DFT results

| compound | symmetry | system | theory | vacuum work function [eV] |
|---|---|---|---|---|
| Sc5Pb3 | P63/mcm | (10-10) surface | r²SCAN+rVV10 | 4.46 |